Simulation summary

r²SCAN+rVV10 run on Th2PoTe (space group P4/mmm) finished: E_form = -1.10 eV/atom
DFT (PBE) run on LiScCuZn (space group F-43m, No. 216) finished: E_form = -0.17 eV/atom
r²SCAN+rVV10 run on ZnBr3Cl (space group C2/c, No. 15) finished: E_form = -0.70 eV/atom
r2SCAN meta-GGA run on GaBP2 (space group R3m, No. 160) finished: E_form = -0.23 eV/atom
r²SCAN+rVV10 run on LaPt2Al3 (space group P6/mmm, No. 191) finished: E_form = -1.03 eV/atom
r²SCAN+rVV10 run on Ge19Sb4I4 (space group P-43n, No. 218) finished: E_form = -0.08 eV/atom
r2SCAN meta-GGA run on BeB2Se4 (space group P42/m) finished: E_form = -0.26 eV/atom
HSE06 hybrid DFT run on CdSb2O6 (space group P-31m) finished: E_form = -1.39 eV/atom
r2SCAN meta-GGA run on SmVO4 (space group I41/amd) finished: E_form = -3.28 eV/atom
r²SCAN+rVV10 run on Ba(BF4)F (space group P3, No. 143) finished: E_form = -3.65 eV/atom
r2SCAN meta-GGA run on LN-type zinc metatitanate finished: E_form = -2.63 eV/atom [experiment: ZnTiO3 (R-3): formation enthalpy -309.1 kcal/mol (298 K)]
r2SCAN meta-GGA run on B3P4N3Se2 (space group P3, No. 143) finished: E_form = -0.69 eV/atom